Calculated properties

r2SCAN predicts that Ti5In2C3 in R-3m has a single-crystal elastic constant C11 of 339 GPa, a single-crystal elastic constant C12 of 78.3 GPa, a single-crystal elastic constant C13 of 62.7 GPa, a single-crystal elastic constant C33 of 283 GPa, a single-crystal elastic constant C44 of 100 GPa and a single-crystal elastic constant C14 of 1.4 GPa.
r2SCAN gives YCo2Sb2 in I4/mmm a single-crystal elastic constant C11 of 156 GPa, a single-crystal elastic constant C12 of 76.3 GPa, a single-crystal elastic constant C13 of 83.6 GPa, a single-crystal elastic constant C33 of 171 GPa, a single-crystal elastic constant C44 of 43.4 GPa and a single-crystal elastic constant C66 of 40.8 GPa.
r2SCAN+rVV10 predicts that AlOCl in Pca2_1 has a single-crystal elastic constant C11 of 85.9 GPa, a single-crystal elastic constant C12 of 6.2 GPa, a single-crystal elastic constant C13 of 20.8 GPa, a single-crystal elastic constant C22 of 27.2 GPa, a single-crystal elastic constant C23 of 6.8 GPa and a single-crystal elastic constant C33 of 105 GPa.
r2SCAN+U predicts that Sr2V3O8(OH) in P2_1/m has a single-crystal elastic constant C11 of 149 GPa, a single-crystal elastic constant C12 of 71.2 GPa, a single-crystal elastic constant C13 of 47.0 GPa, a single-crystal elastic constant C22 of 125 GPa, a single-crystal elastic constant C23 of 65.1 GPa and a single-crystal elastic constant C33 of 188 GPa.
r2SCAN gives Ca6MgAl2 in Immm a single-crystal elastic constant C44 of 12.4 GPa, a single-crystal elastic constant C55 of 16.3 GPa and a single-crystal elastic constant C66 of 19.4 GPa.
r2SCAN+U gives SrCrSn(PO4)3 in R-3 a single-crystal elastic constant C11 of 104 GPa, a single-crystal elastic constant C12 of -0.7 GPa, a single-crystal elastic constant C13 of 52.6 GPa, a single-crystal elastic constant C33 of 200 GPa, a single-crystal elastic constant C44 of 70.3 GPa and a single-crystal elastic constant C14 of -8.6 GPa.
r2SCAN predicts that Mg2Zn2Ga7 in C2/m has a single-crystal elastic constant C46 of -4.7 GPa.
r2SCAN predicts that AgBi5Nb4O18 in Cm has a single-crystal elastic constant C46 of -2.5 GPa.
r2SCAN gives Cu6AuZn2 in C2/m a single-crystal elastic constant C44 of 77.7 GPa, a single-crystal elastic constant C55 of 40.3 GPa, a single-crystal elastic constant C66 of 71.0 GPa, a single-crystal elastic constant C15 of 20.4 GPa, a single-crystal elastic constant C25 of 1.2 GPa and a single-crystal elastic constant C35 of -20.7 GPa.
r2SCAN+rVV10 predicts that Rb2CdP2Se6 in P2_1/c has a single-crystal elastic constant C46 of 1.4 GPa.
r2SCAN+rVV10 gives C8H10BrN3O2 in Cc a single-crystal elastic constant C44 of 4.6 GPa, a single-crystal elastic constant C55 of 7.3 GPa, a single-crystal elastic constant C66 of 3.0 GPa, a single-crystal elastic constant C15 of -3.3 GPa, a single-crystal elastic constant C25 of -1.1 GPa and a single-crystal elastic constant C35 of -0.7 GPa.
r2SCAN predicts that LaHfB4 in P6/mmm has a single-crystal elastic constant C11 of 419 GPa, a single-crystal elastic constant C12 of 50.0 GPa, a single-crystal elastic constant C13 of 71.6 GPa, a single-crystal elastic constant C33 of 395 GPa and a single-crystal elastic constant C44 of 174 GPa.